DFT results

Within DFT-r2SCAN, monoclinic La2Ir2Si2B (space group C2/m) is found to have a zz component of the B electric-field-gradient tensor in its principal axis system of -2.37 ×10²¹ V/m², an EFG asymmetry parameter η at the B site of 0.09, an absolute value of eQV_zz/h at the boron nucleus of 2.32 MHz and a highest pure quadrupole resonance frequency of boron of 1.16 MHz.
LiNbO3-type magnesium metastannate was studied in DFT-r2SCAN, where its zz component of the O electric-field-gradient tensor in its principal axis system equals 7.82 ×10²¹ V/m², its EFG asymmetry parameter η at the O site equals 0.36, its absolute value of eQV_zz/h at the oxygen nucleus equals 4.84 MHz and its highest pure quadrupole resonance frequency of oxygen equals 1.42 MHz.
Within DFT-r2SCAN, orthorhombic MgZrZnIn (space group Pmmm) is found to have a zz component of the In electric-field-gradient tensor in its principal axis system of 14.8 ×10²¹ V/m², an EFG asymmetry parameter η at the In site of 0.45, an absolute value of eQV_zz/h at the indium nucleus of 277 MHz and a highest pure quadrupole resonance frequency of indium of 45.4 MHz.
Within r2SCAN+U, tetragonal NaEuCu2F8 (space group I422) is found to have a zz component of the Na electric-field-gradient tensor in its principal axis system of 0.26 ×10²¹ V/m², an EFG asymmetry parameter η at the Na site of 0.00, an absolute value of eQV_zz/h at the sodium nucleus of 0.655 MHz, a highest pure quadrupole resonance frequency of sodium of 0.327 MHz, a zz component of the Cu electric-field-gradient tensor in its principal axis system of -16.9 ×10²¹ V/m² and an EFG asymmetry parameter η at the Cu site of 0.05.
Within DFT-r2SCAN, SrMg2Ag2 (space group I4/mmm) is found to have a zz component of the Sr electric-field-gradient tensor in its principal axis system of 2.16 ×10²¹ V/m², an EFG asymmetry parameter η at the Sr site of 0.00, an absolute value of eQV_zz/h at the strontium nucleus of 15.9 MHz, a highest pure quadrupole resonance frequency of strontium of 2.66 MHz, a zz component of the Mg electric-field-gradient tensor in its principal axis system of -0.07 ×10²¹ V/m² and an EFG asymmetry parameter η at the Mg site of 0.00.
Within r2SCAN+U+rVV10, orthorhombic C3H9Cl3MnN2O2 (space group Pca21) is found to have a zz component of the Mn electric-field-gradient tensor in its principal axis system of 2.15 ×10²¹ V/m², an EFG asymmetry parameter η at the Mn site of 0.64, an absolute value of eQV_zz/h at the manganese nucleus of 17.2 MHz and a highest pure quadrupole resonance frequency of manganese of 4.82 MHz.
Within DFT-r2SCAN, hexagonal beryllium fluoride (space group P6222) is found to have a zz component of the Be electric-field-gradient tensor in its principal axis system of 0.044 ×10²¹ V/m², an EFG asymmetry parameter η at the Be site of 0.66, an absolute value of eQV_zz/h at the beryllium nucleus of 0.056 MHz, a highest pure quadrupole resonance frequency of beryllium of 0.030 MHz, a zz component of the F electric-field-gradient tensor in its principal axis system of 10.9 ×10²¹ V/m² and an EFG asymmetry parameter η at the F site of 0.06.
Within DFT-r2SCAN, Sr4AlGe3 (space group Pmm2) is found to have a zz component of the Al electric-field-gradient tensor in its principal axis system of -0.66 ×10²¹ V/m², an EFG asymmetry parameter η at the Al site of 0.83, an absolute value of eQV_zz/h at the aluminum nucleus of 2.35 MHz and a highest pure quadrupole resonance frequency of aluminum of 0.640 MHz.
mullite-type Bi2Ga2Al2O9 was studied in DFT-r2SCAN, where its zz component of the Bi electric-field-gradient tensor in its principal axis system equals -57.6 ×10²¹ V/m², its EFG asymmetry parameter η at the Bi site equals 0.13, its absolute value of eQV_zz/h at the bismuth nucleus equals 588 MHz, its highest pure quadrupole resonance frequency of bismuth equals 97.8 MHz, its zz component of the Ga electric-field-gradient tensor in its principal axis system equals 3.02 ×10²¹ V/m² and its EFG asymmetry parameter η at the Ga site equals 0.99.
orthorhombic CeEuB8 (space group Cmmm) was studied in DFT-r2SCAN, where its zz component of the Eu electric-field-gradient tensor in its principal axis system equals 6.69 ×10²¹ V/m², its EFG asymmetry parameter η at the Eu site equals 0.60, its absolute value of eQV_zz/h at the europium nucleus equals 146 MHz and its highest pure quadrupole resonance frequency of europium equals 41.3 MHz.
Within DFT-r2SCAN, monoclinic Rb3KRh2O6 (space group C2/m) is found to have a zz component of the K electric-field-gradient tensor in its principal axis system of -1.28 ×10²¹ V/m², an EFG asymmetry parameter η at the K site of 0.44, an absolute value of eQV_zz/h at the potassium nucleus of 1.87 MHz, a highest pure quadrupole resonance frequency of potassium of 0.963 MHz, a zz component of the Rh electric-field-gradient tensor in its principal axis system of -28.0 ×10²¹ V/m² and an EFG asymmetry parameter η at the Rh site of 0.56.
Within DFT-r2SCAN, SrCoIO6 (space group P312) is found to have a zz component of the Sr electric-field-gradient tensor in its principal axis system of -7.94 ×10²¹ V/m², an EFG asymmetry parameter η at the Sr site of 0.00, an absolute value of eQV_zz/h at the strontium nucleus of 58.5 MHz, a highest pure quadrupole resonance frequency of strontium of 9.76 MHz, a zz component of the Co electric-field-gradient tensor in its principal axis system of 0.89 ×10²¹ V/m² and an EFG asymmetry parameter η at the Co site of 0.00.